La3Pt2In3 (space group P-62m); r²SCAN; electronic density of states near the Fermi level (within about 0.2 eV) 0.662 states/eV per atom
BaPd2Sb2, thin (100)-oriented layer, ~7 Å thick; GGA-PBEsol; electronic density of states near the Fermi level (within about 0.2 eV) 0.703 states/eV per atom
RuRh3(100) surface (space group I4/mmm), slab thickness = 3.8 Å; r²SCAN+rVV10; electronic density of states near the Fermi level (within about 0.2 eV) 1.818 states/eV per atom
SrCa4Mg, thin (110)-oriented layer, roughly 8 angstroms thick, using the ordered phase's crystallographic axes; GGA-PBEsol; electronic density of states near the Fermi level (within about 0.2 eV) 1.260 states/eV per atom
La6ZnIn5(100) surface (space group Cmmm), slab thickness = 8.2 Å; SOGGA; electronic density of states near the Fermi level (within about 0.2 eV) 1.270 states/eV per atom
AgZn4 (space group C2/m), (001) surface, 16.5 Å film; GGA-PBEsol (remark: doubtful); electronic density of states near the Fermi level (within about 0.2 eV) 0.249 states/eV per atom
Cu5Sn(100) surface (space group Cmmm), slab thickness = 5.7 Å; HSE03; electronic density of states near the Fermi level (within about 0.2 eV) 0.299 states/eV per atom
Zr2Nb, thin (100)-oriented layer, ~8 Å thick; HSE; electronic density of states near the Fermi level (within about 0.2 eV) 0.979 states/eV per atom
Pd2AsSe (space group P21/c), (001) surface, 8.5 Å film; r²SCAN; electronic density of states near the Fermi level (within about 0.2 eV) 0.425 states/eV per atom
In4GaTe4Se(100) surface (space group Imm2), slab thickness = 4.3 Å; HSE; electronic density of states near the Fermi level (within about 0.2 eV) 0.330 states/eV per atom
RuPtNi2Al2 (space group P4mm), (110) surface, 9.9 Å film; r²SCAN; electronic density of states near the Fermi level (within about 0.2 eV) 0.825 states/eV per atom
Mg4AgGa5(110) surface (space group P4/mmm), slab thickness = 6.3 Å; vdW-DF2; electronic density of states near the Fermi level (within about 0.2 eV) 0.477 states/eV per atom
Sc3ZnAl3Ge2 (space group P-62m), (10-10) surface, 11.7 Å film; GGA-PBEsol; electronic density of states near the Fermi level (within about 0.2 eV) 0.392 states/eV per atom
Mn4AlSnC2 (space group P-6m2); HSE (remark: not the ground state); electronic density of states near the Fermi level (within about 0.2 eV) 0.344 states/eV per atom; spin polarization P close to the Fermi level -9.10 %; maximum site-projected spin moment 2.906 μB
LaIrPdGa2(100) surface (space group P4/nmm), slab thickness = 4.3 Å; GGA-PBEsol (remark: doubtful); electronic density of states near the Fermi level (within about 0.2 eV) 0.490 states/eV per atom
dititanium carbide (Ti2C) (space group P-3m1); rev-vdW-DF2; electronic density of states near the Fermi level (within about 0.2 eV) 0.803 states/eV per atom; average vF 2.382 10⁵ m/s
Ag4Cu(110) surface (space group Pmmm), slab thickness = 4.5 Å; GGA-PBEsol (remark: doubtful); electronic density of states near the Fermi level (within about 0.2 eV) 0.364 states/eV per atom
HfTa2C2 (space group Immm); r²SCAN+D3(BJ)+SOC; electronic density of states near the Fermi level (within about 0.2 eV) 0.280 states/eV per atom
Pd3AuIn (space group Cmcm), (100) surface, 4.6 Å film; r²SCAN (remark: doubtful); electronic density of states near the Fermi level (within about 0.2 eV) 0.722 states/eV per atom
Ti3GaN(101) surface (space group P4/mbm), slab thickness = 13.5 Å; DFT-LDA; electronic density of states near the Fermi level (within about 0.2 eV) 0.911 states/eV per atom
Fe2Co3Ni4(100) surface (space group C2/m), slab thickness = 10.0 Å; r²SCAN; electronic density of states near the Fermi level (within about 0.2 eV) 0.720 states/eV per atom; spin polarization P close to the Fermi level -62.63 %; maximum site-projected spin moment 3.072 μB
PdCuSn(001) surface (space group I4/mmm), slab thickness = 13.5 Å; optB86b-vdW (remark: doubtful); electronic density of states near the Fermi level (within about 0.2 eV) 0.564 states/eV per atom
BaSrPdAl(11-20) surface (space group R3m), slab thickness = 6.6 Å; HSE; electronic density of states near the Fermi level (within about 0.2 eV) 0.737 states/eV per atom
Ag5Cu4(10-10) surface (space group P31m), slab thickness = 16.5 Å; r²SCAN+D3(BJ); electronic density of states near the Fermi level (within about 0.2 eV) 0.265 states/eV per atom
GaAl5(11-20) surface (space group P-6m2), slab thickness = 7.1 Å; MS0 (remark: doubtful); electronic density of states near the Fermi level (within about 0.2 eV) 0.527 states/eV per atom
HfTiMoCu(110) surface (space group P4mm), slab thickness = 6.9 Å; GGA-PBEsol; electronic density of states near the Fermi level (within about 0.2 eV) 1.073 states/eV per atom
MgHf2Ir3 (space group P4/mmm), (110) surface, 8.9 Å film; r²SCAN+rVV10 (remark: doubtful); electronic density of states near the Fermi level (within about 0.2 eV) 0.463 states/eV per atom
CaMg5Ag2(010) surface (space group Immm), slab thickness = 13.0 Å; HSE; electronic density of states near the Fermi level (within about 0.2 eV) 0.491 states/eV per atom
V2W5, (001) film, about 14 Å thick ({310} on the underlying cubic axes), with Cr for the outermost W; r²SCAN (remark: doubtful); electronic density of states near the Fermi level (within about 0.2 eV) 0.737 states/eV per atom; spin polarization P close to the Fermi level -1.46 %; maximum site-projected spin moment 3.333 μB
Ca4PtAu(101) surface (space group P4/mmm), slab thickness = 12.1 Å; GGA-PBEsol; electronic density of states near the Fermi level (within about 0.2 eV) 0.351 states/eV per atom
Ru5Rh, thin (100)-oriented layer, film thickness ca. 12 Å, Miller–Bravais indices {10-11} in the hexagonal parent, Co substitution at the outermost Ru positions; GGA-PBEsol; electronic density of states near the Fermi level (within about 0.2 eV) 1.176 states/eV per atom; spin polarization P close to the Fermi level -4.63 %; maximum site-projected spin moment 1.420 μB
hafnium digermanide (HfGe2), thin (100)-oriented layer, ≈8 Å thick, Ge → Si substitution at the outermost Ge sites; GGA-PBEsol; electronic density of states near the Fermi level (within about 0.2 eV) 0.715 states/eV per atom